Calculations on an isolated Ru adatom on Cu(100) with 25% Ag in the top layer with r²SCAN+rVV10 (remark: the added element's arrangement is assumed) yield a nearest-neighbor Cu distance at the saddle point of the minimum-barrier hop of 2.30 Å, a height above the topmost atom of the clean surface at the saddle point of the lowest-barrier hop of 1.53 Å, a net atomic charge from Bader analysis at the saddle of the easiest hop of 0.07 e and an abs(μ_spin) on the adatom (Hirshfeld, easiest-hop saddle) of 2.62 Bohr magnetons.